First-principles data

Calculations on GaAs (F-43m) (in biaxial tension in (110), equal strains in the plane, free along its normal) with HSE06 on r2SCAN geometries (remark: not checked against measurements) yield a theoretical biaxial strength estimated at the peak-stress strain from r2SCAN of 12.9 GPa.

With r2SCAN meta-GGA, we obtain for LiNbO3 (R3c) (LiNbO3-type structure, in biaxial tension in (10-10), equal strains in the plane, free along its normal) (remark: not checked against measurements) a theoretical strength σth under biaxial loading (first maximum of true stress vs. strain) of 10.2 GPa, a biaxial engineering strain ε_peak corresponding to the peak stress of 6.4 % and an ideal-strength-to-biaxial-modulus ratio of 0.040.

Calculations on RuAl (Pm-3m) (in biaxial tension in (100), equal strains in the plane, free along its normal) with RPBE (remark: not checked against measurements; in r2SCAN an instability sets in before the peak) yield a theoretical strength σth under biaxial loading (first maximum of true stress vs. strain) of 28.4 GPa and a biaxial engineering strain ε_peak corresponding to the peak stress of 16 %.

With DFT (PBEsol), we obtain for TiSi2 (Fddd) (C54 structure, axes b < a < c, in biaxial tension in (001), equal strains in the plane, free along its normal) (remark: not checked against measurements) a theoretical strength σth under biaxial loading (first maximum of true stress vs. strain) of 22.5 GPa and a biaxial engineering strain ε_peak corresponding to the peak stress of 18 %.

With RPBE, we obtain for Ge (Fd-3m) (in biaxial tension in (100), equal strains in the plane, free along its normal) (remark: not checked against measurements) a theoretical strength σth under biaxial loading (first maximum of true stress vs. strain) of 8.32 GPa and a biaxial engineering strain ε_peak corresponding to the peak stress of 17 %.

Calculations on Ga2O3 (C2/m) (β-gallia-type structure, axes b < c < a, β = 104°, in biaxial tension in (001), equal strains in the plane, free along its normal) with HSE06 on r2SCAN geometries (remark: not checked against measurements; in r2SCAN an instability sets in before the peak) yield a theoretical biaxial strength estimated at the peak-stress strain from r2SCAN of 27.5 GPa.

With HSE06 on r2SCAN geometries, we obtain for AlN (P63mc) (wurtzite structure, in biaxial tension in (0001), equal strains in the plane, free along its normal) (remark: not checked against measurements) a theoretical biaxial strength estimated at the peak-stress strain from r2SCAN of 24.9 GPa.

Calculations on Al (Fm-3m) (in biaxial tension in (100), equal strains in the plane, free along its normal) with DFT (PBEsol) (remark: not checked against measurements) yield a theoretical strength σth under biaxial loading (first maximum of true stress vs. strain) of 6.37 GPa and a biaxial engineering strain ε_peak corresponding to the peak stress of 9 %.